Computed values

According to rev-vdW-DF2//r2SCAN+rVV10, the reaction Hf(NMe2)4 → C8H23HfN4* + H* (by C-H scission; Hf(NMe2)4 = tetrakis(dimethylamido)hafnium) on clean Mo(110) surface (1.12 nm² cell) (remark: not checked against measurements) has an energy change of reaction from isolated reactants to adsorbed products of -3.91 eV. At the RPBE//rev-vdW-DF2 level, Rh(CH₂CHCH₂)₂* dissociation into Rh(CH₂CHCH₂)* and CH₂CHCH₂* on the Al/Rh-terminated RhAl(110) surface (remark: this method puts whole depositions too far uphill) shows a reaction energy at infinite separation of the adsorbed species of -0.31 eV. According to optB88-vdW//rev-vdW-DF2, the reaction CH₃C(O)NCH₂* + O* → CH₃C(O)NCH* + OH* on the Rh(111) surface (remark: not checked against measurements) has a reaction energy at infinite separation of the adsorbed species of 0.45 eV. According to RPBE//rev-vdW-DF2, the reaction CH3CO* → CH2CO* + H* on Ir(111) precovered with 7.8 CO per nm² (1.03 nm² cell) (remark: not checked against measurements; the layer rearranges into a higher form than its reference, and a lower one may exist) has a reaction energy at infinite separation of the adsorbed species of 0.81 eV. At the rev-vdW-DF2 level, the reaction Al(acac)* → Al* + acac* on Al/Ni-terminated NiAl(110) (acac: acetylacetonate) (remark: this method puts whole depositions too far uphill) shows a reaction energy at infinite separation of the adsorbed species of 1.50 eV. According to optB88-vdW//rev-vdW-DF2, the reaction Ru(CH3)Cp(CO)2* + O* → Ru(CH2)Cp(CO)2* + OH* on Ru(0001) (remark: this method puts whole depositions too far uphill) has a reaction energy at infinite separation of the adsorbed species of 0.17 eV. At the rev-vdW-DF2 on r2SCAN+rVV10 geometries level, the reaction B-N + H2O → B-OH + H-N of one molecule with one B-N bond in amorphous SiBCN with 8 at.% H (Si₂₈B₂₄N₅₄C₈H₁₀ model) (mean over 3 typical bonds) (remark: the same calculation in r2SCAN+rVV10 missed its lab check on reaction energies; the glass is a bond-switching model; this glass's gap and easiest reactions may be those of defects; many such bonds gave no path; at some sites the attacked bond doesn't fully break) shows an energy of the product minus that of the free molecule plus the empty glass of -0.21 eV. At the RPBE//r2SCAN+rVV10 level, the reaction Cl* + H* → HCl(g) (recombinative desorption) at neighbouring atoms of two dimers in one row (Ge-Cl and Ge-H) on otherwise H-covered Ge(001)-2×1, with one P atom as the first atom's partner in its dimer (no H on P, 2.56 nm² cell) (remark: not checked against measurements) shows a ΔE to the non-interacting products (reaction energy) of 1.54 eV, a reaction energy ΔE before by-product desorption, products adsorbed of 1.54 eV and a product desorption energy of 0.00 eV.